Computed values

| Crystal | Space group | Case | experiment | Method | Remark | Result |
|---|---|---|---|---|---|---|
| GeC | P3m1 | -4.5% biaxial strain in the (0001) plane | - | PBEsol | without LO-TO splitting | highest phonon wavenumber at q = 0 (without LO–TO splitting) 820 1/cm |
| Mg2ZnSTe2 | P3m1 | - | - | PBEsol | - | hole effective mass mh* harmonically averaged over directions 0.340 m₀ |
| Y2ScInN4 | R3m | - | - | PBEsol | - | electron band mass 0.36 m₀ |
| VSn3S8 | P2/m | -2.4% uniaxial strain along [010], other dimensions held | - | r²SCAN | - | calculated Eg 0.0 eV |
| In6AlN5As2 | R3m | - | - | r²SCAN | - | D(E) averaged from about 0.4 eV below to about 0.4 eV above EF 0.144 states/eV per atom |
| InSbSe2Te | R3m | +2% biaxial strain in the (0001) plane | - | LDA (VWN) | - | calculated direct gap Eg,dir 0.311 eV |
| dibismuth tritelluride | - | nanosheet | - | PBE | - | calculated direct gap Eg,dir 1.237 eV |
| TiNb2V3Co6 | P63mc | - | - | PBE | - | magnetic moment per atom 0.4 μB per atom |
| Y3TlZnP4 | P-43m | -0.8% uniaxial strain along [111] | - | SevenNet-0 (machine-learned potential) | - | volume per atom 30 A^3/atom |
| PbMoO2S | P4/mmm | - | - | PBE | doubtful: it includes the strain energy of another functional's geometry | ΔEf -1.1 eV atom⁻¹ |
| Li2RhGaO4 | P-3m1 | - | - | PBEsol | - | electron band mass 0.40 m₀ |
| Mo2VReS8 | Pmm2 | +1.2% biaxial strain in the (010) plane | - | r²SCAN+D3(BJ) | - | calculated Eg 0.0 eV |
| CsKFe4As4 | Cmmm | -2.25% uniaxial strain along [100], other dimensions held | - | PBE | - | mean nearest-neighbour (NN) spacing 2.570 Å; shortest center-to-vertex distance in the Fe coordination polyhedron 2.339 Å; largest Fe–ligand distance in the first coordination shell 2.341 Å |
| Ca4AsNbS8 | C2/m | - | - | PBE | - | ΔEf -1.3 eV atom⁻¹ |
| Sr2Pd4As2SbP | P4mm | +1.6% biaxial strain in the (100) plane | - | PET-MAD-S 1.6 (machine-learned potential) | - | E(ε) − E(0) 4.796 meV/atom; mean in-plane normal stress in the tension-positive convention 2.293 GPa |
| CuInGeSe4 | I-4 | -2% biaxial strain in the (001) plane | - | r²SCAN | - | a-axis lattice constant 5.688 Å; cell length c 10.95 Å; calculated density 5.314 g/cm3; mean nearest-neighbour (NN) spacing 2.422 Å; shortest center-to-vertex distance in the Se coordination polyhedron 2.388 Å; largest Se–ligand distance in the first coordination shell 2.605 Å |
| TiAl | P4/nmm | - | - | r²SCAN | - | lowest ω_opt(Γ) (< 0 if imaginary) 113.7 1/cm |
| Zn2SSe | R3m | - | - | PBEsol | - | ΔEf -0.7 eV atom⁻¹ |
| Ga3PAs2 | P3m1 | - | - | rSCAN | - | volume per atom 22 A^3/atom |
| fcc cobalt metal | - | spins ferromagnetic | Co (fcc, Fm-3m): saturation moment per atom = 1.7 μB (approximate value) | TPSS | - | magnetic moment per atom 1.7 μB per atom |
| Ge3Bi2Te6 | R3m | - | - | MS2 | - | D(E) averaged from about 0.4 eV below to about 0.4 eV above EF 0.234 states/eV per atom |
| lithium tetrachlorogallate | - | nanosheet | - | SevenNet-l3i5 (machine-learned potential) | without LO-TO splitting | highest phonon wavenumber at q = 0 (without LO–TO splitting) 364 1/cm |
| elpasolite cesium sodium lanthanum chloride | Fm-3m | - | - | RPBE | - | VRH shear modulus G 8.63 GPa; polycrystalline Young's modulus (Hill) 22.35 GPa; single-crystal elastic constant C11 32.81 GPa; single-crystal elastic constant C12 10.79 GPa; single-crystal elastic constant C44 7.33 GPa |
| InBNAs | P3m1 | - | - | AM05 | - | calculated Eg 0.0 eV |
| Zn5Se2Te3 | I-4m2 | - | - | PBE | - | a-axis lattice constant 4.254 Å; cell length c 29.89 Å; calculated density 5.328 g/cm3; mean nearest-neighbour (NN) spacing 2.576 Å |
| WN | F-43m | - | - | PBEsol | - | D(E) averaged from about 0.2 eV below to about 0.2 eV above EF 0.911 states/eV per atom; energy per atom referenced to the WC-type structure 356.9 meV/atom |
| lithium calcium orthosilicate | P-3m1 | - | - | LDA | - | ΔEf -2.6 eV atom⁻¹ |
| Ga5AlAs6 | P3m1 | - | - | PBEsol | - | calculated density 5.022 g/cm3; mean nearest-neighbour (NN) spacing 2.451 Å; a-axis lattice constant 3.994 Å; cell length c 19.75 Å; average of the 4 shortest interatomic distances from the As site 2.453 Å |
| WMo3Se2Te6 | P3m1 | -3% uniaxial strain along [1-100] | - | rev-vdW-DF2 | - | electron band mass 0.50 m₀ |
| Al5P4As | I-4 | +1.2% uniaxial strain along [001] | - | GFN1-xTB (tight binding) | - | E(ε) − E(0) 0.633 meV/atom; uniaxial stress (tension positive) 0.798 GPa |
| PbSiCSn | Pmm2 | - | - | PBE | doubtful: it includes the strain energy of another functional's geometry | ΔEf 0.4 eV atom⁻¹ |
| Fe2PtPd9 | P4/mmm | - | - | EAM (force field) | - | lowest ω_opt(Γ) (< 0 if imaginary) 69.50 1/cm |